Computed values

compound & symmetry & case & method & remark & result \\
\hline
ScAl2Si2 & P-3m1 & (0001) surface, 12.3 Å film & rev-vdW-DF2 & doubtful: it includes the strain energy of another functional's geometry & surface formation energy 1.08 J/m² \\
Pt2Ni & I4/mmm & (001) surface, 5.5 Å film & r²SCAN & - & surface formation energy 1.80 J/m² \\
IrLa$_3$Pd$_2$Sn$_3$ (10$\bar{1}$0) surface & P$\bar{6}$2m, No. 189 & 6.5 Å film & r²SCAN & - & mean density of states in a window of roughly ±0.2 eV centred on E$_F$ 0.501 states/eV per atom \\
Ag$_2$BaInSe$_4$ & I$\bar{4}$2m, No. 121 & - & PET-MAD-S 1.6 (machine-learned potential) & - & min. optical phonon freq. at Γ (imag. as negative) 21.91 cm-1 \\